Simulation summary

crystal & space group & system & functional & surface energy [J/m²] \\
\hline
Rh$_{5}$CoAl$_{4}$ & P4/mmm & (110) face, 4.2 Å slab & PET-OMat-S (machine-learned potential) & 1.9 \\